Within GGA-PBE, B$_2$LaO$_6$Sc (P$\bar{3}$1c, no. 163) is found to have a heat of formation of -3.0 eV atom⁻¹.

silicon(IV) oxide (C2, no. 5) was studied in GGA-PBE, where its heat of formation equals -2.8 eV atom⁻¹. Measurements on SiO2 (alpha, P3121) find a formation enthalpy of -910.94 kJ/mol, or -3.1471 eV/atom (298 K).